Sr2ScPd3As4 [P-4m2] / r2SCAN meta-GGA / resistivity times mean free path along worst axis: 104 ×10⁻¹⁶ Ω m²
Ba2AlBiSb [#59] / r2SCAN+rVV10 / resistivity times mean free path along worst axis: 233 ×10⁻¹⁶ Ω m² / spin polarisation of current: -3 %
ZrMnCo2Ir2Al2 [#115] / r2SCAN meta-GGA / resistivity times mean free path along worst axis: 62.7 ×10⁻¹⁶ Ω m² / spin polarisation of current: 94 %
La2RuSi3 [Fmmm] / r2SCAN meta-GGA / resistivity times mean free path along worst axis: 28.0 ×10⁻¹⁶ Ω m²
Sr3Au3Sn [#12] / r2SCAN meta-GGA / resistivity times mean free path along worst axis: 76.7 ×10⁻¹⁶ Ω m²
Ca4CuAl3 [#25] / r2SCAN meta-GGA / resistivity times mean free path along worst axis: 120 ×10⁻¹⁶ Ω m²
AuSnF [#5] / r2SCAN meta-GGA / resistivity times mean free path along worst axis: 38.3 ×10⁻¹⁶ Ω m²
Nb5SnGe2 [#140] / r2SCAN meta-GGA / resistivity times mean free path along worst axis: 19.3 ×10⁻¹⁶ Ω m²
ScZr2In [Cmcm] / r2SCAN meta-GGA / resistivity times mean free path along worst axis: 35.3 ×10⁻¹⁶ Ω m²
Sr2Pd6AlAs [#166] / r2SCAN meta-GGA / resistivity times mean free path along worst axis: 381 ×10⁻¹⁶ Ω m²
Zr5Ru6Sb [#71] / r2SCAN meta-GGA / resistivity times mean free path along worst axis: 38.2 ×10⁻¹⁶ Ω m²
Y2NiSn4 [Amm2] / r2SCAN meta-GGA / resistivity times mean free path along worst axis: 35.4 ×10⁻¹⁶ Ω m²